one-shot HSE06 on r²SCAN+rVV10 orbitals and geometries gives an isolated slab with 6 metal-atom layers built from bulk ferroelectric Pca21 ZrO$_2$ in the (001) orientation (polar axis c, 1×2 cell, 2 OH⁻ on the positive face and 2 H⁺ on the negative face, co-doped with 1 Al for Zr and 1 F for O per 53 Å² cell, dopants in the outermost cation layer at the negative face) (remark: the same calculation in r2SCAN+rVV10 missed its lab check; includes a rearrangement of a face with the dopants in the middle) a segregation energy from the film's middle (negative if favorable) of -1.139 eV per Al.